1. Mg<sub>2</sub>AgGa<sub>7</sub> [P-4m2, no. 115]: r²SCAN volume-specific absorption cross-section σ<sub>abs</sub>/V of a small sphere in H₂O (400–700 nm) 8.6 μm²/μm³, volume-specific absorption cross-section σ<sub>abs</sub>/V of a small sphere in H₂O (700–1350 nm) 3.5 μm²/μm³
2. VCrAlC [P6<sub>3</sub>mc, no. 186]: r²SCAN cell volume per atom 11.7 Å³ per atom